TASK on r2SCAN geometries gives germanium-doped AlAs (F-43m) with a dopant concentration of 6.8×10²⁰ atoms/cm³ (3.12% of the arsenic replaced) (regularly spaced neutral dopants, constrained to the pristine r2SCAN cell, no SO coupling) (remark: not checked against measurements) a band-unfolding weight on the Fermi surface of 62 %, a Ge character of the band at the Fermi surface of 20 % and a wavefunction weight of the undoped band on the replaced atom at k_F of 2.6 %.
TASK on r2SCAN geometries gives InAlP2:Cd (P-4m2, [Cd] = 3.4×10²⁰ cm⁻³, 3.12% of In sites) (neutral dopants arranged periodically in an ordered alloy, fixed undoped r2SCAN cell, without spin-orbit interaction) (remark: not checked against measurements) a band-unfolding weight on the Fermi surface of 68 %, a Cd character of the band at the Fermi surface of 5.2 % and a wavefunction weight of the undoped band on the replaced atom at k_F of 0.5 %.
HSE06 on r2SCAN+rVV10 geometries gives Te-site-doped 2H-MoTe2 (P63/mmc) with an atomic ratio Sb/(Te + Sb) of 2.08% (5.4×10²⁰ cm⁻³) (ordered uncharged dopants in a bulk layered crystal, r2SCAN+rVV10-optimized lattice of the undoped material, spin-orbit effects ignored) (remark: not checked against measurements) a band-unfolding weight on the Fermi surface of 56 %, a Sb character of the band at the Fermi surface of 9.5 % and a wavefunction weight of the undoped band on the replaced atom at k_F of 0.6 %.